Q: What does LDA give for a (10-10)-oriented surface of Al₂O₃ in P6₃/mmc, hexagonal (10.5 Å film)?
A: The IP is 6.40 eV.

Q: What does HISS give for a (001)-oriented surface of CsHgBrI₂ in P2₁/m, monoclinic (8.2 Å film)?
A: The IP is 6.85 eV.

Q: What does r2SCAN+D3(BJ) give for a sheet of Hf2TiS2Se4 in C2/m (2 layers)?
A: The IP is 5.85 eV.

Task: estimate the WC result for the (110) surface of HgZnSSe in P2221 (12.2 Å film).
Answer: IP 5.60 eV

Q: What does PBEsol give for the (11-20) surface of Mg2Cd3Te5 in R3m (9.2 Å film)?
A: The IP is 5.52 eV.

Q: What does HSEsol give for a nanosheet of WMoS₄ in Pc, monoclinic (2 layers)?
A: The IP is 5.91 eV.

Task: estimate the PBEsol result for the (010) surface of Ca2MgWN4 in Pmn21 (12.8 Å film).
Answer: IP 3.08 eV

Task: estimate the PBEsol result for a (100)-oriented slab of HfZrSn₂S₈ (about 12 Å thick, with Se for the outermost S).
Answer: IP 5.69 eV

Q: What does HSE06+D3 give for a nanosheet of Sb₂STe₂ in P2/m, monoclinic (2 layers)?
A: The IP is 5.26 eV.

Q: What does HSE06 give for a (100)-oriented surface of SrO₂ in Cmcm, orthorhombic (5.2 Å film)?
A: The IP is 4.98 eV.

Q: What does r2SCAN give for a (010)-oriented surface of Pb₄SnSe₄Te in Cm, monoclinic (4.3 Å film)?
A: The IP is 4.74 eV.

Q: What does r2SCAN give for the (11-20) surface of Li4SrAs2 in R-3m (4.4 Å film)?
A: The IP is 3.01 eV.

Q: What does sX-LDA give for a sheet of LiAlP2S6?
A: The IP is 7.15 eV.

Q: What does PBEsol give for a (100)-oriented surface of K2NiF4-type Ca₂SiO₄ (5.3 Å film)?
A: The IP is 3.98 eV.

Q: What does HSEsol give for a (11-20)-oriented surface of GaSiO₃ in P-31m, trigonal (9.4 Å film)?
A: The IP is 8.23 eV.

Task: estimate the SCAN result for a nanosheet of HfTeHI in R3m, rhombohedral (2 layers) (remark: doubtful).
Answer: IP 3.36 eV

Q: What does HSE06 give for a (001) film of NbGaF6 (about 13 Å thick (on the ordered crystal's own axes), with Br for the outermost F)?
A: The IP is 7.74 eV.

Task: estimate the PBEsol result for a (001)-oriented slab of PbCl₂ (about 9 Å thick, with Br for the outermost Cl).
Answer: IP 6.58 eV

Task: estimate the r2SCAN result for a (111)-oriented slab of Rb₂ZrBr₆ (about 12 Å thick (on the ordered crystal's own axes), with K for the outermost Rb).
Answer: IP 6.76 eV

Q: What does N12-SX give for a nanosheet of SnHfSe₃ in P2₁/m, monoclinic (2 layers)?
A: The IP is 5.01 eV.

Q: What does r2SCAN+rVV10 give for the (001) surface of Tl2TeCl2Br4 in C2/m (12.1 Å film)?
A: The IP is 6.49 eV.

Q: What does LDA give for a nanosheet of GeP in R-3m, rhombohedral (3 layers)?
A: The IP is 4.88 eV.

Q: What does HSE06 give for a (101)-oriented surface of TlAlPo₂ in I4/mcm, tetragonal (10.7 Å film)?
A: The IP is 5.05 eV.

Q: What does HSE06 give for a (110)-oriented surface of NaH₃ZnO₃ in P4₂bc, tetragonal (7.6 Å film)?
A: The IP is 7.37 eV.

Q: What does vdW-DF2 give for a neutral Hf-site vacancy (VHf) (site 1 of 2) in a sheet of Hf₃PtS₈ (36-atom cell)?
A: The IP is 5.92 eV.

Q: What does PBEsol give for a (10-10)-oriented surface of Cs₃F₂Cl in P-3m1, trigonal (11.4 Å film)?
A: The IP is 5.34 eV.

Task: estimate the PBEsol result for a (100)-oriented surface of BaCdBiF in P4/nmm, tetragonal (6.9 Å film).
Answer: IP 2.98 eV

Task: estimate the EV93 result for a (110)-oriented surface of CdHgTe₂ in I-42d, tetragonal (6.9 Å film).
Answer: IP 4.77 eV

Task: estimate the HSE06 result for the (010) surface of HgZn2Se3 in Cc (6.2 Å film).
Answer: IP 6.10 eV

Task: estimate the r2SCAN result for a (110)-oriented surface of half-Heusler TiRhSb in F-43m, cubic (10.7 Å film).
Answer: IP 4.31 eV

Q: What does r2SCAN give for a (001)-oriented surface of Cs₂Po₅ in C2/m, monoclinic (10.6 Å film)?
A: The IP is 3.30 eV.

Task: estimate the HSE06 result for a (10-10)-oriented surface of β-Na₂ThF₆ (20.7 Å film).
Answer: IP 9.40 eV